DFT results

With r²SCAN+rVV10, we obtain for Ta substituting for Co at the coincidence interface of Si-terminated CoSi<sub>2</sub>(111) with two sheets of graphene (one solute atom per 1.10 nm², matched at 3:7 surface cells, rotated by 10.9°, graphene strained by 0.1% and 0.1%) (remark: not checked against measurements; an idealized interface, with no sites tried inside the graphene; a lower, rearranged form isn't counted) a free-surface segregation energy from its most stable form, off the lattice sites beside an empty Co site, in bulk CoSi2 (negative if bound) (solute on the CoSi2 fracture surface) of -0.75 eV.
With r²SCAN, we obtain for Ta substituting for Co at the coincidence interface of Si-terminated CoSi2(111) with β-Si3N4(0001) (one solute atom per 0.49 nm², matched at 4:1 surface cells, rotated by 0°, Si3N4 strained by -1.2% and -1.2%) (remark: not checked against measurements; an idealized interface, with no sites tried inside the Si3N4; depends on the coverage, as the cell is narrow; the fracture surfaces are metastable) a free-surface segregation energy from its most stable form, off the lattice sites beside an empty Co site, in bulk CoSi2 (negative if bound) (solute on the CoSi2 fracture surface) of -1.16 eV.
With r²SCAN, we obtain for Ta substituting for Co at the coincidence interface of Si-terminated CoSi2(111) with Ta-terminated WC-type TaN(0001) (one solute atom per 0.86 nm², matched at 7:12 surface cells, rotated by 10.9°, TaN strained by -2.2% and -2.2%) (remark: not checked against measurements; an idealized interface, with no sites tried inside the TaN; the conductor would break within itself first) a free-surface segregation energy from its most stable form, off the lattice sites beside an empty Co site, in bulk CoSi2 (negative if bound) (solute on the CoSi2 fracture surface) of -0.88 eV.